Within DFT-PBEsol, hcp Ru asymmetric 70° GB (10 $\bar{6}$ $\bar{4}$ 1)/(8 $\bar{6}$ $\bar{2}$ $\bar{9}$) with interstitial H (site 102 of 112, sorted from most to least stable with an ML potential, 0.99 solute atoms nm⁻²) (remark: not checked against measurements) is found to have a segregation energy from its most stable site in bulk Ru (negative if bound) of 0.49 eV.